DFT results

GGA-PBEsol run on In₃GaAs₂Sb₂ (space group Cm), +2.4% biaxial strain in the (010) plane, other dimensions held finished: strain energy E_s = 11.34 meV atom⁻¹, average in-plane stress (tensile positive) = 2.641 GPa
GGA-PBE run on In₆AlSb₇ (space group R3), -1.2% biaxial strain in the (0001) plane finished: strain energy E_s = 2.631 meV atom⁻¹, average in-plane stress (tensile positive) = -1.021 GPa